Simulation summary

- gaseous Mn(OH), name: hydroxomanganese: ωB97M-V without VV10//ωB97X-D3(BJ) dipole moment 0.99 D